First-principles data

Y5AsSb4 (I4/mmm), (100) surface, 6.4 Å film by hybrid DFT (HSE06) (remark: doubtful: it includes the strain energy of another functional's geometry) -> surface energy 1.2 J/m2
MnPdAl2 (P4/mmm), (110) surface, 6.0 Å film by DFT (r2SCAN) (remark: doubtful: it includes the strain energy of another functional's geometry) -> surface energy 1.6 J/m2
orthorhombic RbO4Br (Pnma, orthorhombic), (100) slab, film thickness 4.7 Å by PBEsol+D3(BJ) (remark: doubtful: it includes the strain energy of another functional's geometry) -> surface energy 0.2 J/m2
orthorhombic HfTiNiSi3 (Amm2, orthorhombic), (010) slab, film thickness 3.7 Å by mBEEF (remark: doubtful: it includes the strain energy of another functional's geometry) -> surface energy 1.5 J/m2
tetragonal CsAgCl2, (100) slab, film thickness 9.9 Å by DFT-PBEsol -> surface energy 0.2 J/m2
tetragonal Mn2Fe3Pt2Ni3 (P4mm, tetragonal), (110) slab, film thickness 3.7 Å by HSEsol (remark: not the ground state; doubtful: it includes the strain energy of another functional's geometry) -> surface energy 2.1 J/m2
tetragonal ZrTa2Nb3 (P4/mmm, tetragonal), (110) slab, film thickness 4.7 Å by DFT-PBEsol -> surface energy 2.2 J/m2
tetragonal GaAlSb2 (I-42d, tetragonal), (110) slab, film thickness 4.3 Å by DFT-PBEsol -> surface energy 0.5 J/m2
Pd8AuSn2 (Immm), (001) surface, 12.0 Å film by DFT (r2SCAN) -> surface energy 1.5 J/m2
tetragonal YAuCuSi2 (I-4m2, tetragonal), (100) slab, film thickness 8.1 Å by r2SCAN+SOC (remark: doubtful: it includes the strain energy of another functional's geometry) -> surface energy 1.5 J/m2
tetragonal UGeO4 (I41/a, tetragonal), (001) slab, film thickness 11.0 Å by DFT (r2SCAN) -> surface energy 0.9 J/m2
Hf2S3 (R-3), (11-20) surface, 6.1 Å film by hybrid DFT (HSE06) (remark: doubtful: it includes the strain energy of another functional's geometry) -> surface energy 0.9 J/m2
trigonal BaCa2Br6 (P-31m, trigonal), (11-20) slab, film thickness 14.7 Å by hybrid DFT (HSE06) -> surface energy 0.2 J/m2
monoclinic LaAsP (P21/c, monoclinic), (110) slab, film thickness 10.1 Å by DFT (r2SCAN) -> surface energy 1.1 J/m2
tetragonal TiV3 (P4/nmm, tetragonal), (001) slab, film thickness 12.5 Å by HSE03 (remark: doubtful: it includes the strain energy of another functional's geometry) -> surface energy 1.4 J/m2
cubic RuPdP (F-43m, cubic), (110) slab, film thickness 5.9 Å by SCAN+rVV10 (remark: doubtful: it includes the strain energy of another functional's geometry) -> surface energy 2.0 J/m2